Simulation summary

We ran MACE-MPA-0 (machine-learned potential) on trigonal LaRuN2 (lanthanum ruthenium nitride) in P3121, No. 152 and found that its modulus of rigidity (Hill average) is 31.35 GPa, its Hill Young's modulus EH is 84.56 GPa, its elastic constant C11 is 137.4 GPa, its elastic constant C12 is 66.27 GPa, its elastic constant C13 is 78.96 GPa and its elastic constant C33 is 115.0 GPa.
When trigonal Al2MgGeO6 in P-3m1, No. 164 (-2.4% biaxial strain in the (0001) plane, other dimensions held) is calculated with r2SCAN+D3(BJ), the total energy per atom referenced to zero strain is 19.12 meV atom⁻¹ and the mean biaxial stress (tension positive) is -12.40 GPa.